Calculated properties

Q: What does PBEsol give for the (11-20) facet of hexagonal MgScAu2Si2 in P-6m2, no. 187 (film 6.3 angstroms in thickness)?
A: The E_surf is 1.43 J m-2.

Task: estimate the r2SCAN result for the (10-10) surface of Ti6CuGa2 in P-62m (12.6 Å film).
Answer: E_surf 2.20 J m-2

Q: What does HSE06 give for the (111) surface of UGe3 in Pm-3m (9.6 Å film) (remark: doubtful: it includes the strain energy of another functional's geometry)?
A: The E_surf is 1.21 J m-2.

Q: What does CHGNet 0.3.0 (machine-learned potential) give for the (101) surface of Nb2Cu in I4/mcm (5.7 Å film)?
A: The E_surf is 1.75 J m-2.

Q: What does r2SCAN+D3(BJ) give for the (0001) facet of rhombohedral tin sesquiselenide in R-3c, no. 167 (film 9.7 angstroms in thickness) (remark: doubtful: it includes the strain energy of another functional's geometry)?
A: The E_surf is 0.24 J m-2.

Task: estimate the PET-MAD-S 1.6 (machine-learned potential) result for the (11-20) surface of BaCu2Se2 in P-3m1 (6.3 Å film).
Answer: E_surf 0.33 J m-2

Task: estimate the EAM (force field) result for the (110) surface of W8Mo in I4/mmm (13.4 Å film).
Answer: E_surf 2.60 J m-2

Task: estimate the HSE06 result for the (101) surface of Sc2BiO2 in I4/mmm (10.5 Å film) (remark: doubtful: it includes the strain energy of another functional's geometry).
Answer: E_surf 0.92 J m-2